With DFT-HSE06, we obtain for Cs2Tl3I2Br3 in C2/m a mean nearest-neighbour (NN) distance of iodine for a coordination number of 2 of 3.423 Å and a mean nearest-neighbour (NN) distance of bromine for a coordination number of 2 of 3.344 Å. Calculations on orthorhombic K₄IBrCl₂F₄ in Amm2 with DFT-HSE06 yield a mean nearest-neighbour (NN) distance of iodine for a coordination number of 2 of 2.366 Å.